Relaxed structures from a DFT study of Ag on Zn's site next to Na on Zn's site in ZnO (P63mc)

They can include metastable forms and reference structures, such as a clean host or a free molecule. Learned potentials proposed many of the starting structures, and made any amorphous part.

A periodic cell (AgNaO150Zn148, charge -1, net moment 1 μB), relaxed in r2SCAN:
300
Lattice="16.1778 0 0 -8.0889 14.0103 0 0 0 15.6339" pbc="T T T"
Zn 9.706 1.875 0.001
Zn -1.627 4.686 -0.001
Zn 4.861 4.686 -0.001
Zn 8.09 4.674 0.001
Zn 11.322 4.674 0.001
Zn -3.24 7.476 0.001
Zn 6.474 7.476 0.001
Zn 9.706 7.482 0.007
Zn -4.853 10.292 0.009
Zn -1.623 10.28 -0.001
Zn 4.857 10.28 -0.001
Zn 8.087 10.292 0.009
Zn -3.214 13.094 0.005
Zn 0.009 13.085 0.002
Zn 3.225 13.085 0.002
Zn 6.448 13.094 0.005
Ag -6.472 13.372 0.19
O -0.146 1.936 1.878
O 3.381 1.936 1.878
O 6.506 1.863 1.971
O 9.706 1.868 1.977
O 12.906 1.863 1.971
O -1.634 4.689 1.972
O 1.617 4.667 1.964
O 4.869 4.689 1.972
O 8.091 4.665 1.978
O 11.321 4.665 1.978
O -3.23 7.447 1.977
O 6.464 7.447 1.977
O 0.004 7.471 1.976
O 3.23 7.471 1.976
O 9.706 7.457 1.983
O -4.817 10.192 1.981
O 8.051 10.192 1.981
O -1.606 10.267 1.981
O 1.617 10.271 1.977
O 4.841 10.267 1.981
O -3.218 13.061 1.989
O 0.01 13.072 1.981
O 3.224 13.072 1.981
O 6.453 13.061 1.989
O -6.472 12.735 2.141
Zn 4.859 0.94 2.587
Zn 8.099 0.927 2.608
Zn 11.313 0.927 2.608
Zn 14.553 0.94 2.587
Zn -0.011 3.719 2.577
Zn 3.245 3.719 2.577
Zn 6.465 3.727 2.591
Zn 9.706 3.733 2.603
Zn 12.946 3.727 2.591
Zn -1.609 6.535 2.609
Zn 1.617 6.523 2.596
Zn 4.843 6.535 2.609
Zn 8.087 6.531 2.604
Zn 11.325 6.531 2.604
Zn -3.202 9.302 2.614
Zn 0.007 9.334 2.607
Zn 3.227 9.334 2.607
Zn 6.436 9.302 2.614
Zn 9.706 9.337 2.6
Zn -1.602 12.135 2.609
Zn 1.617 12.133 2.611
Zn 4.836 12.135 2.609
Na 1.617 0.907 2.663
Zn -4.771 12.045 2.652
Zn 8.005 12.045 2.652
O 4.864 0.928 4.577
O 8.095 0.927 4.587
O 11.317 0.927 4.587
O 14.548 0.928 4.577
O -0.006 3.728 4.568
O 3.24 3.728 4.568
O 6.474 3.733 4.575
O 9.706 3.732 4.583
O 12.938 3.733 4.575
O -1.614 6.534 4.587
O 1.617 6.531 4.577
O 4.848 6.534 4.587
O 8.087 6.532 4.585
O 11.325 6.532 4.585
O -3.222 9.321 4.593
O 0.003 9.334 4.586
O 3.231 9.334 4.586
O 6.456 9.321 4.593
O 9.706 9.328 4.586
O -4.824 12.106 4.63
O -1.608 12.133 4.588
O 1.617 12.134 4.589
O 4.842 12.133 4.588
O 8.058 12.106 4.63
O 1.617 0.913 4.842
Zn -0.008 1.86 5.222
Zn 3.243 1.86 5.222
Zn 6.473 1.865 5.198
Zn 9.706 1.867 5.213
Zn 12.938 1.865 5.198
Zn -1.616 4.66 5.195
Zn 1.617 4.652 5.183
Zn 4.85 4.66 5.195
Zn 8.087 4.664 5.207
Zn 11.325 4.664 5.207
Zn -3.233 7.456 5.217
Zn 0.004 7.465 5.209
Zn 3.23 7.465 5.208
Zn 6.467 7.456 5.217
Zn 9.706 7.462 5.21
Zn -4.848 10.239 5.227
Zn 8.082 10.239 5.227
Zn -1.614 10.268 5.215
Zn 1.617 10.268 5.216
Zn 4.848 10.268 5.215
Zn -6.472 13.037 5.212
Zn -3.225 13.079 5.213
Zn 0.003 13.072 5.214
Zn 3.231 13.072 5.214
Zn 6.459 13.079 5.213
O -0.03 1.88 7.218
O 3.264 1.88 7.218
O 6.484 1.869 7.178
O 9.706 1.869 7.19
O 12.928 1.869 7.178
O -1.627 4.676 7.175
O 1.617 4.676 7.167
O 4.861 4.676 7.175
O 8.091 4.67 7.186
O 11.321 4.67 7.186
O -3.237 7.467 7.194
O -0.001 7.473 7.187
O 3.235 7.473 7.187
O 6.472 7.467 7.194
O 9.706 7.466 7.19
O -4.849 10.251 7.202
O -1.615 10.268 7.193
O 1.617 10.272 7.194
O 4.849 10.268 7.193
O 8.083 10.251 7.202
O -6.472 13.033 7.217
O -3.224 13.069 7.193
O 0.004 13.073 7.192
O 3.23 13.073 7.192
O 6.458 13.069 7.193
Zn 1.617 0.922 7.734
Zn 4.87 0.928 7.806
Zn 8.091 0.932 7.815
Zn 11.321 0.932 7.815
Zn 14.542 0.929 7.806
Zn -0.002 3.749 7.797
Zn 3.236 3.749 7.797
Zn 6.471 3.734 7.806
Zn 9.706 3.736 7.816
Zn 12.941 3.734 7.806
Zn -1.617 6.536 7.813
Zn 1.617 6.536 7.807
Zn 4.851 6.536 7.813
Zn 8.089 6.535 7.819
Zn 11.323 6.535 7.819
Zn -3.229 9.332 7.826
Zn 0.001 9.336 7.822
Zn 3.233 9.336 7.822
Zn 6.463 9.332 7.826
Zn 9.706 9.332 7.826
Zn -4.843 12.128 7.81
Zn -1.612 12.136 7.819
Zn 1.617 12.139 7.823
Zn 4.846 12.136 7.819
Zn 8.077 12.128 7.81
O 1.617 0.936 9.746
O 4.874 0.929 9.78
O 8.093 0.933 9.791
O 11.319 0.933 9.791
O 14.538 0.929 9.78
O 6.475 3.74 9.783
O 9.706 3.738 9.794
O 12.937 3.74 9.783
O -0.004 3.761 9.772
O 3.239 3.761 9.772
O -1.621 6.547 9.79
O 4.855 6.547 9.79
O 8.09 6.541 9.797
O 11.322 6.541 9.797
O 1.617 6.55 9.784
O -3.234 9.342 9.801
O 0 9.343 9.798
O 3.234 9.343 9.798
O 6.468 9.342 9.801
O 9.706 9.34 9.801
O -4.845 12.137 9.788
O -1.611 12.139 9.794
O 1.617 12.142 9.799
O 4.845 12.139 9.794
O 8.079 12.137 9.788
Zn -0.008 1.875 10.343
Zn 3.242 1.875 10.343
Zn 6.477 1.873 10.416
Zn 9.706 1.87 10.423
Zn 12.935 1.873 10.416
Zn -1.624 4.676 10.412
Zn 1.617 4.678 10.404
Zn 4.858 4.676 10.412
Zn 8.088 4.672 10.423
Zn 11.324 4.672 10.423
Zn -3.238 7.475 10.426
Zn -0.001 7.473 10.422
Zn 3.235 7.473 10.422
Zn 6.472 7.475 10.426
Zn 9.706 7.475 10.431
Zn -4.854 10.278 10.428
Zn -1.618 10.276 10.431
Zn 1.617 10.275 10.428
Zn 4.852 10.276 10.431
Zn 8.089 10.278 10.428
Zn -6.472 13.079 10.377
Zn -3.234 13.075 10.414
Zn -0.001 13.078 10.426
Zn 3.235 13.078 10.426
Zn 6.468 13.075 10.414
O -0.035 1.896 12.316
O 3.27 1.896 12.316
O 6.483 1.879 12.389
O 9.706 1.873 12.398
O 12.929 1.879 12.389
O -1.632 4.686 12.384
O 1.617 4.683 12.376
O 4.867 4.686 12.384
O 8.091 4.678 12.399
O 11.321 4.678 12.398
O -3.241 7.483 12.401
O -0.001 7.478 12.398
O 3.235 7.478 12.398
O 6.475 7.483 12.401
O 9.706 7.482 12.407
O -4.858 10.285 12.4
O -1.619 10.28 12.406
O 1.617 10.276 12.404
O 4.854 10.28 12.406
O 8.093 10.285 12.4
O -6.472 13.089 12.36
O -3.234 13.079 12.383
O -0.001 13.079 12.401
O 3.235 13.079 12.401
O 6.468 13.079 12.383
Zn 1.617 0.976 12.867
Zn 4.852 0.94 12.994
Zn 8.088 0.937 13.028
Zn 11.324 0.937 13.028
Zn 14.561 0.94 12.994
Zn -0.005 3.744 12.992
Zn 3.239 3.744 12.992
Zn 6.471 3.742 13.026
Zn 9.706 3.74 13.027
Zn 12.941 3.742 13.026
Zn -1.622 6.547 13.026
Zn 1.617 6.54 13.027
Zn 4.856 6.547 13.026
Zn 8.089 6.545 13.032
Zn 11.323 6.545 13.032
Zn -0.003 9.344 13.033
Zn 3.238 9.345 13.033
Zn -3.244 9.354 13.036
Zn 6.479 9.354 13.036
Zn 9.706 9.354 13.04
Zn 1.617 12.146 13.029
Zn -4.867 12.163 13.038
Zn -1.627 12.151 13.035
Zn 4.861 12.151 13.035
Zn 8.101 12.164 13.038
O 1.617 1.203 14.787
O 4.873 0.937 14.964
O 8.094 0.939 15.003
O 11.318 0.939 15.003
O 14.539 0.937 14.964
O 6.475 3.742 15.002
O 9.706 3.741 15.003
O 12.937 3.742 15.002
O -0.017 3.798 14.958
O 3.252 3.798 14.958
O 8.092 6.541 15.008
O 11.32 6.541 15.008
O -1.623 6.553 14.999
O 1.617 6.552 15.002
O 4.857 6.553 14.999
O -3.231 9.335 15.008
O -0.001 9.344 15.008
O 3.235 9.344 15.008
O 6.465 9.335 15.008
O 9.706 9.346 15.016
O -4.745 12.108 14.978
O -1.592 12.145 15.009
O 1.617 12.142 15.005
O 4.826 12.145 15.009
O 7.98 12.108 14.978
Zn -0.033 1.92 15.59
Zn 3.267 1.92 15.59
Zn 6.469 1.871 15.631
Zn 12.943 1.871 15.631
Zn 1.617 4.671 15.616
Zn -0.003 7.475 15.631
Zn 3.237 7.475 15.631
Zn 1.617 10.276 15.632

A periodic cell (AgNaO150Zn148, charge -2), relaxed in r2SCAN:
300
Lattice="16.1778 0 0 -8.0889 14.0103 0 0 0 15.6339" pbc="T T T"
Zn 6.462 1.864 -0.001
Zn 9.706 1.872 0.003
Zn 12.95 1.864 -0.001
Zn -1.626 4.681 0.003
Zn 4.86 4.681 0.003
Zn 8.089 4.667 0.005
Zn 11.323 4.667 0.005
Zn -3.239 7.465 0.002
Zn 6.473 7.465 0.002
Zn 9.706 7.475 0.004
Zn 0.006 13.086 0.002
Zn 3.228 13.086 0.002
Ag -6.471 13.218 0.248
O -0.2 1.992 1.887
O 3.434 1.992 1.887
O 6.519 1.87 1.973
O 9.706 1.874 1.979
O 12.893 1.87 1.973
O -1.654 4.718 1.975
O 1.617 4.682 1.966
O 4.888 4.718 1.975
O 8.095 4.672 1.982
O 11.317 4.673 1.982
O -3.239 7.465 1.979
O 0.002 7.48 1.977
O 3.232 7.48 1.977
O 6.473 7.465 1.979
O 9.706 7.471 1.982
O -4.827 10.223 1.967
O 8.061 10.223 1.967
O -1.609 10.271 1.974
O 1.617 10.274 1.977
O 4.843 10.271 1.974
O -3.204 13.07 1.976
O 0.014 13.076 1.982
O 3.219 13.076 1.982
O 6.438 13.07 1.976
O -6.472 12.908 2.438
Zn 4.865 0.938 2.584
Zn 8.102 0.929 2.61
Zn 11.31 0.929 2.61
Zn 14.547 0.939 2.584
Na 1.617 1.032 2.62
Zn 6.466 3.731 2.591
Zn 9.706 3.736 2.606
Zn 12.945 3.731 2.591
Zn -0.025 3.761 2.581
Zn 3.259 3.761 2.581
Zn 1.617 6.536 2.596
Zn 8.09 6.54 2.602
Zn 11.321 6.54 2.602
Zn -1.618 6.559 2.612
Zn 4.852 6.559 2.612
Zn -3.219 9.327 2.604
Zn 0.003 9.342 2.603
Zn 3.231 9.342 2.603
Zn 6.453 9.327 2.604
Zn 9.706 9.361 2.592
Zn -4.792 12.091 2.631
Zn -1.604 12.14 2.601
Zn 1.617 12.135 2.611
Zn 4.838 12.14 2.601
Zn 8.026 12.091 2.631
O 4.875 0.936 4.577
O 8.1 0.931 4.59
O 11.312 0.931 4.59
O 14.536 0.936 4.577
O 6.476 3.74 4.577
O 9.706 3.736 4.587
O 12.935 3.74 4.577
O -0.011 3.753 4.572
O 3.245 3.753 4.572
O -1.615 6.544 4.591
O 1.617 6.541 4.578
O 4.849 6.544 4.591
O 8.087 6.534 4.584
O 11.325 6.534 4.584
O -3.22 9.32 4.585
O 0.004 9.338 4.584
O 3.23 9.338 4.584
O 6.454 9.32 4.585
O 9.706 9.328 4.58
O -4.782 12.096 4.646
O -1.595 12.137 4.583
O 1.617 12.135 4.589
O 4.829 12.137 4.583
O 8.016 12.096 4.646
O 1.617 0.964 4.834
Zn -6.472 13.058 5.037
Zn -0.019 1.875 5.206
Zn 3.253 1.875 5.206
Zn 6.478 1.872 5.199
Zn 9.706 1.872 5.218
Zn 12.934 1.872 5.199
Zn -1.623 4.671 5.201
Zn 1.617 4.66 5.187
Zn 4.856 4.671 5.201
Zn 8.088 4.669 5.209
Zn 11.324 4.669 5.209
Zn -3.236 7.463 5.215
Zn 0.004 7.471 5.21
Zn 3.23 7.471 5.21
Zn 6.47 7.463 5.215
Zn 9.706 7.467 5.204
Zn -4.847 10.245 5.218
Zn 8.081 10.245 5.218
Zn -1.618 10.274 5.205
Zn 1.617 10.271 5.215
Zn 4.852 10.274 5.205
Zn -3.214 13.086 5.212
Zn 0.006 13.077 5.214
Zn 3.228 13.077 5.214
Zn 6.448 13.086 5.212
O -6.472 13.038 7.123
O -0.037 1.889 7.205
O 3.271 1.889 7.205
O 6.489 1.874 7.179
O 9.706 1.872 7.195
O 12.923 1.874 7.179
O -1.627 4.679 7.181
O 1.617 4.68 7.171
O 4.861 4.679 7.181
O 8.091 4.671 7.188
O 11.321 4.671 7.188
O -3.236 7.465 7.192
O 0 7.475 7.189
O 3.234 7.475 7.189
O 6.47 7.465 7.192
O 9.706 7.459 7.183
O -4.847 10.245 7.197
O 8.081 10.245 7.197
O -1.611 10.268 7.185
O 1.617 10.273 7.194
O 4.845 10.268 7.185
O -3.214 13.077 7.194
O 0.007 13.076 7.192
O 3.227 13.076 7.192
O 6.448 13.077 7.194
Zn 1.617 0.91 7.674
Zn 4.867 0.935 7.801
Zn 8.09 0.932 7.819
Zn 11.321 0.932 7.819
Zn 14.545 0.935 7.801
Zn -0.001 3.747 7.8
Zn 3.235 3.747 7.8
Zn 6.47 3.737 7.81
Zn 9.706 3.738 7.82
Zn 12.942 3.737 7.81
Zn -1.616 6.539 7.817
Zn 1.617 6.538 7.812
Zn 4.85 6.539 7.817
Zn 8.089 6.537 7.819
Zn 11.323 6.537 7.819
Zn -3.227 9.335 7.818
Zn 0.001 9.339 7.823
Zn 3.233 9.339 7.823
Zn 6.461 9.335 7.818
Zn 9.706 9.331 7.809
Zn -4.863 12.143 7.755
Zn -1.611 12.135 7.814
Zn 1.617 12.139 7.826
Zn 4.845 12.135 7.814
Zn 8.097 12.143 7.755
O 1.617 0.933 9.698
O -4.849 12.137 9.745
O 8.083 12.137 9.745
O 4.87 0.935 9.774
O 8.092 0.933 9.794
O 11.32 0.933 9.794
O 14.542 0.935 9.774
O 6.474 3.739 9.786
O 9.706 3.738 9.797
O 12.937 3.739 9.786
O -0.002 3.755 9.775
O 3.236 3.755 9.775
O -1.619 6.543 9.793
O 1.617 6.547 9.788
O 4.853 6.543 9.793
O 8.089 6.538 9.795
O 11.323 6.538 9.795
O -3.226 9.336 9.791
O 0.001 9.341 9.799
O 3.233 9.341 9.799
O 6.46 9.336 9.791
O 9.706 9.329 9.781
O -1.606 12.135 9.787
O 1.617 12.142 9.801
O 4.841 12.135 9.787
Zn 0.01 1.862 10.348
Zn 3.224 1.862 10.348
Zn 6.47 1.87 10.419
Zn 9.706 1.868 10.427
Zn 12.942 1.87 10.419
Zn -1.619 4.669 10.417
Zn 1.617 4.672 10.411
Zn 4.853 4.669 10.417
Zn 8.086 4.671 10.427
Zn 11.325 4.671 10.427
Zn -3.237 7.475 10.427
Zn -0.001 7.472 10.427
Zn 3.235 7.472 10.427
Zn 6.471 7.475 10.427
Zn 9.706 7.475 10.43
Zn -4.856 10.281 10.392
Zn -1.619 10.276 10.432
Zn 1.617 10.275 10.432
Zn 4.853 10.276 10.432
Zn 8.09 10.281 10.392
Zn -6.472 13.085 10.351
Zn -3.241 13.072 10.384
Zn -0.004 13.077 10.43
Zn 3.238 13.077 10.43
Zn 6.475 13.072 10.384
O -0.02 1.88 12.317
O 3.254 1.88 12.317
O -6.472 13.085 12.327
O -3.227 13.082 12.348
O 6.461 13.082 12.348
O 6.48 1.876 12.39
O 9.706 1.869 12.401
O 12.932 1.876 12.39
O -1.626 4.678 12.386
O 1.617 4.677 12.38
O 4.86 4.678 12.386
O 8.089 4.673 12.401
O 11.323 4.672 12.401
O -3.238 7.475 12.399
O 0.001 7.476 12.401
O 3.233 7.476 12.401
O 6.472 7.475 12.399
O 9.706 7.469 12.402
O -4.859 10.263 12.357
O -1.62 10.278 12.404
O 1.617 10.274 12.406
O 4.854 10.278 12.404
O 8.093 10.263 12.357
O -0.002 13.076 12.402
O 3.236 13.076 12.402
Zn 1.617 0.945 12.958
Zn 4.841 0.932 12.991
Zn 8.084 0.934 13.031
Zn 11.328 0.934 13.031
Zn 14.571 0.932 12.991
Zn 0.001 3.722 13.005
Zn 3.233 3.723 13.005
Zn 6.465 3.737 13.03
Zn 9.706 3.737 13.03
Zn 12.947 3.737 13.03
Zn -1.62 6.539 13.028
Zn 1.617 6.532 13.034
Zn 4.854 6.539 13.028
Zn 8.087 6.543 13.033
Zn 11.325 6.543 13.033
Zn -0.007 9.344 13.036
Zn 3.241 9.344 13.036
Zn -3.253 9.355 13.032
Zn 6.487 9.355 13.032
Zn 9.706 9.354 13.02
Zn 1.617 12.146 13.033
Zn -4.867 12.153 12.999
Zn -1.64 12.154 13.037
Zn 4.874 12.154 13.037
Zn 8.101 12.153 12.999
O 1.617 1.232 14.85
O -4.671 12.036 14.899
O 7.906 12.036 14.899
O 4.878 0.934 14.957
O 8.096 0.941 15.004
O 11.316 0.941 15.004
O 14.534 0.934 14.957
O 6.478 3.739 15.005
O 9.706 3.738 15.005
O 12.934 3.739 15.005
O -0.026 3.803 14.963
O 3.26 3.803 14.963
O -1.621 6.549 15
O 1.617 6.55 15.007
O 4.855 6.549 15
O 8.092 6.531 15.008
O 11.32 6.531 15.008
O -3.219 9.309 15
O -0.001 9.344 15.01
O 3.234 9.344 15.01
O 6.453 9.309 15
O 9.706 9.325 14.995
O -1.584 12.148 15.006
O 1.617 12.144 15.006
O 4.818 12.148 15.006
Zn -0.023 1.898 15.608
Zn 3.257 1.898 15.608
Zn 1.617 4.654 15.611
Zn -0.003 7.473 15.63
Zn 3.237 7.473 15.63
Zn -4.854 10.278 15.623
Zn -1.633 10.285 15.622
Zn 1.617 10.278 15.63
Zn 4.867 10.285 15.622
Zn 8.088 10.278 15.623
Zn -3.244 13.086 15.623
Zn 6.478 13.086 15.623
